Computed values

formula  symmetry  system  theory  remark  result
h-BN-like Al<sub>0.75</sub>Sc<sub>0.25</sub>N with 16.7% Y substitution on the cation sublattice, layers constrained to be planar  -  on a wurtzite-phase (0001) template at -1% epitaxial strain, single quasirandom Al<sub>28</sub>Sc<sub>12</sub>Y<sub>8</sub>N<sub>48</sub> supercell  GGA-PBEsol  the same calculation in HSE06 missed its lab check  computed bandgap energy (counting any defect levels) 1.20 eV
polar orthorhombic HfO<sub>2</sub> (space group 29) with cation-site Ca at 3.12% and compensating O vacancies on 1.56% of the O sublattice  -  zero pressure, one Hf<sub>31</sub>CaO<sub>63</sub> SQS  HSE06 on r2SCAN+rVV10 geometries  not checked against measurements  computed bandgap energy (counting any defect levels) 5.21 eV
polar orthorhombic (Pca21) HfO2 with Y on 6.25% of the cation sites and compensating vacancies on 1.56% of the O sites  -  (001) film at -2% biaxial strain, one quasi-random Hf30Y2O63 cell  r²SCAN  not checked against measurements  computed bandgap energy (counting any defect levels) 3.90 eV
monoclinic ZrO<sub>2</sub>, space group P21/c, doped with gadolinium (6.25% of cation sites) and containing 1.56% compensating oxygen vacancies  -  polar-phase (001) in-plane lattice, ε<sub>∥</sub> = +3%, this phase in its lowest-energy epitaxial orientation, single quasirandom Zr<sub>30</sub>Gd<sub>2</sub>O<sub>63</sub> supercell  r²SCAN  not checked against measurements; 4f levels left out  computed bandgap energy (counting any defect levels) 4.17 eV
orthorhombic HfO<sub>2</sub> (Pbcn, nonpolar) with cation substitution levels of 6.25% Al and 3.12% Si and a compensating O-site vacancy fraction of 1.56%  -  zero pressure, one Hf<sub>29</sub>Al<sub>2</sub>SiO<sub>63</sub> SQS  HSE06 on r2SCAN+rVV10 geometries  not checked against measurements  computed bandgap energy (counting any defect levels) 5.53 eV
wurtzite AlN co-doped with Mg (25% of cation sites) and Ta (12.5% of cation sites)  -  (0001) epitaxial film, +2% biaxial strain, alloy modeled by one Al<sub>30</sub>Mg<sub>12</sub>Ta<sub>6</sub>N<sub>48</sub> SQS  GGA-PBEsol  the same calculation in HSE06 missed its lab check  computed bandgap energy (counting any defect levels) 1.73 eV
Hf<sub>0.5</sub>Zr<sub>0.5</sub>O<sub>2</sub>:Sn (Pca2₁, Sn on 6.25% of cation sites)  -  zero external stress, one special quasi-random Hf<sub>15</sub>Zr<sub>15</sub>Sn<sub>2</sub>O<sub>64</sub> cell, domain-wall-free switching with interchange of the spacer and polar layers  HSE06 on r2SCAN+rVV10 geometries  another path to the same state is lower  computed bandgap energy (at the transition state) 5.91 eV
ScCl<sub>3</sub>  R-3  -  optB88-vdW//rev-vdW-DF2  has imaginary modes; on a k-mesh that can miss the band edges  computed bandgap energy 3.61 eV
Ti-substituted HfO<sub>2</sub> (monoclinic, P21/c) with a Ti cation fraction of 6.25%  -  polar-phase (001) in-plane lattice, ε<sub>∥</sub> = -1%, this phase in its lowest-energy epitaxial orientation, single quasirandom Hf<sub>30</sub>Ti<sub>2</sub>O<sub>64</sub> supercell  HSE06 on r2SCAN+rVV10 geometries  not checked against measurements  computed bandgap energy (counting any defect levels) 4.77 eV
monoclinic (P21/c) ZrO2 with Al on 12.5% of the cation sites and compensating vacancies on 3.12% of the O sites, with the dopants filling adjacent cation planes in turn, normal to the polar phase's a axis  -  no applied stress or strain, modeled with a Zr<sub>28</sub>Al<sub>4</sub>O<sub>62</sub> cell  r2SCAN+rVV10  not checked against measurements  computed bandgap energy (counting any defect levels) 4.08 eV
ilmenite-type PbHfO3  -  stress-free, space group R-3  HSE06 on r2SCAN+rVV10 geometries  not checked against measurements; the ilmenite-type cell's phonons weren't tested  computed bandgap energy 4.00 eV
Al/F co-substituted rutile TiO<sub>2</sub> (1 Ti-site Al and 1 O-site F per 8 f.u.)  -  lowest-energy configuration found, relaxed to zero stress, space group Cm  LDA  not checked against measurements  computed bandgap energy 2.04 eV